Computed values

According to r2SCAN meta-GGA, CaPt2GaGe in P4/nmm has a ρλ figure of merit along the worst transport axis of 34.2 ×10⁻¹⁶ Ω m².
At the r2SCAN meta-GGA level, Sr2Rh3CuAs4 in P-4m2 shows an interband part of Im ε(ω) at a photon energy of 0.5 eV of 69, an interband part of Im ε(ω) at a photon energy of 0.75 eV of 42, an interband part of Im ε(ω) at a photon energy of 1 eV of 27, an interband part of Im ε(ω) at a photon energy of 1.25 eV of 19, an interband part of Im ε(ω) at a photon energy of 1.5 eV of 16 and an interband part of Im ε(ω) at a photon energy of 2 eV of 7.9.
According to r2SCAN meta-GGA, Ca2Mg4Zn3 in C2/m has a Ca-site Vzz of 1.04 ×10²¹ V/m², a quadrupole asymmetry parameter for calcium of 0.10, an abs(CQ) for Ca of 1.03 MHz and a highest zero-field quadrupole resonance frequency of the Ca nuclei of 0.220 MHz.
At the r2SCAN meta-GGA level, Na3Ag2Sn4 in C2/m shows a ρλ figure of merit along the worst transport axis of 85.1 ×10⁻¹⁶ Ω m².